Simulation summary

ZnInGaO4 (R3m), Be_Ga defect, ordered cell, q = -1, no phonon-electron scattering, n_def = 1e20 cm⁻³, isotropic average
functional: HSE06 (partly with r2SCAN force constants) + T-matrix and Boltzmann transport
remark: the same calculation in r2SCAN missed its lab check on dopants that give free carriers; the defect's scattering is probably a little low; the real, disordered material conducts heat much less well
lattice thermal conductivity at 300 K with defect scattering from force-constant changes only: 21.7 W/(m K)

diamond-cubic Ge (Fd-3m), interstitial Mg, charge +2, no free-carrier scattering, 1e20 defects/cm³
functional: PBEsol (partly with r2SCAN force constants) + T-matrix and Boltzmann transport
remark: the same calculation in r2SCAN missed its lab check on dopants that give free carriers; the host's gap nearly or wholly closes in this functional
κ_L (300 K, massless defect, IFC perturbation only): 41.6 W/(m K)

3C-SiC (F-43m), Na on C's site, charge +3, Na relaxed off the site, no free-carrier scattering
functional: r2SCAN + T-matrix and Boltzmann transport
remark: this method missed its lab check on dopants that give free carriers; the defect's scattering is probably a little low; rough, as it's largely extrapolated to long waves; rough, as an atom is too loosely held to be harmonic
lattice thermal conductivity (LTC) with 1 × 10^21 defects/cm^3 at T = 300 K: 27.4 W/(m K)

zinc-blende InP (F-43m), Li_In defect, charge state -2, free-carrier scattering neglected, defect concentration 1 × 10²⁰ cm⁻³
functional: r2SCAN + T-matrix and Boltzmann transport
remark: this method missed its lab check on dopants that give free carriers; the change in the bonds probably reaches beyond the atoms calculated
κ_lat at 300 K with the defects modeled as pure mass disorder: 33.0 W/(m K)